Compound  Case  Functional  Remark  Result
AB-type thermal ALD of CoSi$_2$ (A = Co(acac)3, B = SiH$_3$Cl) on the Co,Si-terminated CoSi$_2$(110) surface  doses: 10 Pa for 2 s then 100 Pa for 10 s, with 5 s purges, acac: acetylacetonate  a mean-field microkinetic model on optB88-vdW//rev-vdW-DF2 (worse than guessing on published processes)  this model missed its lab check; the model has no sink for the precursor's carbon, so any that stays limits growth; saturation is unsure, as dense layers rebuild the surface; no growth of CoSi2, with solid SiC favoured; that may be false, as this functional puts deposition too far uphill  net Co growth per cycle (400 °C) 0.00 atoms/nm²; net Si growth per cycle (400 °C) 0.00 atoms/nm²
Co growth on Co(0001) by thermal ALD with Co(iPr-amd)2 and N$_2$O pulses, in that order  doses: 10 Pa for 2 s then 100 Pa for 10 s, with 5 s purges, iPr-amd: N,N'-diisopropylacetamidinate  a mean-field microkinetic model on r2SCAN+rVV10//rev-vdW-DF2 (worse than guessing on published processes)  this model missed its lab check; the precursor already loosens a ligand as it lands; the model has no sink for the precursor's carbon, so any that stays limits growth; the precursor may be bound too weakly, as this method favours another spin; saturation is unsure, as dense layers rebuild the surface; self-limited growth  net Co growth per cycle (300 °C) 1.1 atoms/nm²; net Co growth per cycle (400 °C) 1.0 atoms/nm²